First-principles data

SrRh4As3 (P4/mmm) by DFT-r2SCAN → width of the hyperbolic frequency range 0.00 eV, interband ε2 averaged over 800–2500 nm 27
Y2PtCu (P21/m) by DFT-r2SCAN → width of the hyperbolic frequency range 0.00 eV, interband ε2 averaged over 800–2500 nm 39
MgRh₅Al₄ (P4/mmm, #123) by DFT-r2SCAN → width of the hyperbolic frequency range 0.00 eV, interband ε2 averaged over 800–2500 nm 24
Y6SnSe2S3 (C2/m) by DFT-r2SCAN → width of the hyperbolic frequency range 0.00 eV, interband ε2 averaged over 800–2500 nm 25
ordered Sr₀.₅Ca₀.₅Ga₂ (Immm, #71) by DFT-r2SCAN → width of the hyperbolic frequency range 0.00 eV, interband ε2 averaged over 800–2500 nm 14
NiInSn₃ (C2/m, #12) by DFT-r2SCAN → width of the hyperbolic frequency range 0.00 eV, interband ε2 averaged over 800–2500 nm 81
SrCaAgTe₃ (Cmcm, #63) by r2SCAN+rVV10 → width of the hyperbolic frequency range 0.00 eV, interband ε2 averaged over 800–2500 nm 9.4
Ag₂CuAl (P4mm, #99) by DFT-r2SCAN → width of the hyperbolic frequency range 0.00 eV, interband ε2 averaged over 800–2500 nm 30
BaIrAl₂ (Cmcm, #63) by DFT-r2SCAN → width of the hyperbolic frequency range 0.00 eV, interband ε2 averaged over 800–2500 nm 33
Sc₃Ru₄Al (Pmmm, #47) by DFT-r2SCAN → width of the hyperbolic frequency range 0.00 eV, interband ε2 averaged over 800–2500 nm 35
MgAuZn₁₁ (C2/m, #12) by DFT-r2SCAN → width of the hyperbolic frequency range 0.00 eV, interband ε2 averaged over 800–2500 nm 73
Sr₄HgTl₃ (I4/mmm, #139) by DFT-r2SCAN → width of the hyperbolic frequency range 0.00 eV, interband ε2 averaged over 800–2500 nm 28
Y₆PdZn₅ (Immm, #71) by DFT-r2SCAN → width of the hyperbolic frequency range 0.00 eV, interband ε2 averaged over 800–2500 nm 26
PdAu₂Ge₄ (P2/m, #10) by DFT-r2SCAN → width of the hyperbolic frequency range 0.00 eV, interband ε2 averaged over 800–2500 nm 44
Ca₂Rh₂ZnAl (Ibam, #72) by DFT-r2SCAN → width of the hyperbolic frequency range 0.00 eV, interband ε2 averaged over 800–2500 nm 40
V₆C₃N (R3, #146) by DFT-r2SCAN → width of the hyperbolic frequency range 0.00 eV, interband ε2 averaged over 800–2500 nm 48